Calculated properties

- AuAlS₂ (R3̄m): SCAN (remark: doubtful: it includes the strain energy of another functional's geometry) enthalpy of formation -0.89 eV per atom
- Y₃GeTe₂(100) slab (Immm), 6.3 Å slab: PBEsol density of states within about 0.2 eV of the Fermi energy 0.766 states/eV per atom
- β-Hg (I4/mmm), neutral H interstitial, 32-atom cell: PBEsol largest displacement of a host atom 0.407 Å
- Li2UN2 (P-3m1), (11-20) surface, 6.9 Å film: PBEsol average nearest-neighbour interatomic distance 2.044 Å, film thickness (nucleus to nucleus) 5.293 Å, shortest interatomic distance d_min 1.966 Å
- HgTl(110) slab (Pm3̄m), 8.0 Å slab: SG4 surface energy γ 0.32 J/m2
- CoPd₃(100) slab (I4/mmm), 5.7 Å slab: LDA density of states within about 0.2 eV of the Fermi energy 1.561 states/eV per atom, spin polarisation of the electronic states near the Fermi level -61.48 %, highest spin moment of any atom 2.079 Bohr magnetons
- Ba2MgBi2 (Cmc21), (100) surface, 9.9 Å film: HSEsol calculated bandgap energy 0.80 eV
- Y₃Zr₂N₄ (P3̄m1), neutral N-site vacancy (site 2 of 2), calculated in a cell of 36 atoms: r²SCAN density of states within about 0.4 eV of the Fermi energy 0.394 states/eV per atom
- MgCu₂SiS₄ (Pmn2₁), substitutional Cl impurity at the S site (site 2 of 3), 1 of 16 replaced: PBEsol total spin moment per cell 1 Bohr magnetons, highest spin moment of any atom 0.248 Bohr magnetons
- ordered Ge₀.₅Si₃.₅C (R3m), neutral C-site vacancy (next to 3 Ge and 1 Si), calculated in a cell of 30 atoms: PBEsol density of states within about 0.4 eV of the Fermi energy 0.197 states/eV per atom
- Eu2PBr (R-3m), (10-10) surface, 7.3 Å film: HSEsol highest spin moment of any atom 6.989 Bohr magnetons
- Pd₄Ag₃Te (I4/mmm), neutral Ag-on-Pd antisite defect, calculated in a cell of 32 atoms: PBEsol density of states within about 0.4 eV of the Fermi energy 0.438 states/eV per atom
- NbSn₂S₅Se (P1), substitutional In impurity at the Sn site (next to 6 S), 1 of 8 replaced: rev-vdW-DF2 density of states within about 0.4 eV of the Fermi energy 0.242 states/eV per atom
- La2PdCuGe2 (P-6m2): PET-OMat-S (machine-learned potential) bulk modulus B 76 GPa
- CaZnGe(101̄0) slab (P6̄2m), 6.0 Å slab: BEEF-vdW (remark: doubtful: it includes the strain energy of another functional's geometry) surface energy γ 1.01 J/m2
- PbO₂ (plumbic oxide), (010)-oriented film, ~15 Å thick, outermost O replaced by Se: HSE12+SOC calculated bandgap energy 0.00 eV
- CuCdGaS₃ (Cm): PET-OMat-S (machine-learned potential) arithmetic mean of the Voigt and Reuss shear moduli 25.95 GPa, Hill-averaged Young's modulus 68.72 GPa, ν (Hill average) 0.324, polycrystalline longitudinal sound velocity 4.729 km/s, isotropic aggregate VS 2.414 km/s, Debye temperature ΘD from the average sound velocity 290.7 K
- ordered Na₀.₈Li₀.₂I(010) slab (Immm), 12.7 Å slab: HSE06 average nearest-neighbour interatomic distance 3.094 Å, film thickness (nucleus to nucleus) 9.891 Å, shortest interatomic distance d_min 2.806 Å
- alpha-PbO2-type magnesium difluoride(010) slab, 5.6 Å slab: GW (G0W0 from PBEsol) (remark: doubtful) calculated Eg^dir 11.36 eV; vs experiment: bulk MgF2 (P42/mnm): band gap 12.0 eV
- Na4InBr5, (100) film, about 14 Å thick ({310} on the underlying cubic axes), with K for the outermost Na: HISS IP 4.13 eV
- RuIr8, (110) film, about 12 Å thick ({100} on the underlying cubic axes): r²SCAN E_vac − EF 5.57 eV
- Al₂C (P3̄m1), substitutional Cd impurity at the Al site, 1 of 18 replaced: r²SCAN+rVV10 density of states within about 0.4 eV of the Fermi energy 0.170 states/eV per atom
- In₄AlGaAs₂Sb₄ (C222): r²SCAN calculated density 6.701 g/cm3, average nearest-neighbour interatomic distance 2.807 Å, unit cell dimension a 7.831 Å, lattice parameter b 23.75 Å, unit-cell parameter c 3.178 Å, average distance from Al to its 6 nearest neighbors 2.925 Å
- LaAuS₂ (C2/m): r²SCAN+D3(BJ) atomic volume 27.5 Å³/atom
- Hf₂Ni₂Ga(101) slab (P4/mbm), 11.8 Å slab: HSE06 E_vac − EF 3.52 eV
- Bi₅S₇ (C2/m), neutral S-site vacancy (site 2 of 4), calculated in a cell of 36 atoms: BEEF-vdW density of states within about 0.4 eV of the Fermi energy 0.127 states/eV per atom
- Ti2Ni2Sn (P42/mnm), (100) surface, 10.1 Å film: GAM (remark: doubtful: it includes the strain energy of another functional's geometry) surface energy γ 2.19 J/m2
- AgCdAlTe₃ (Cm): r²SCAN calculated Eg^dir 0.923 eV
- Cs₂HOCl, (010)-oriented film, thickness t ≈ 9 Å (ordered-cell indices), Rb substitution at the outermost Cs sites: HSE06 calculated bandgap energy 4.66 eV
- HfPdIn (P6̄2m): r²SCAN density of states within about 0.2 eV of the Fermi energy 0.426 states/eV per atom
- Zr₅NbBC₄ (C2/m): MACE-MPA-0 (machine-learned potential) arithmetic mean of the Voigt and Reuss shear moduli 134.6 GPa, Hill-averaged Young's modulus 334.8 GPa, Γ-point frequency of the computational cell's topmost phonon branch 587.4 cm-1, mixing energy relative to Zr₅NbC₅ and Zr₅NbB₅ in the C2/m structure -16.61 meV/atom, ν (Hill average) 0.244, polycrystalline longitudinal sound velocity 7.842 km/s
- In3GaAl2Sb6 (P2), Tl substituting for In (site 1 of 2), 1 in 6: optB86b-vdW (remark: doubtful: it includes the strain energy of another functional's geometry) ΔE_sub 0.60 eV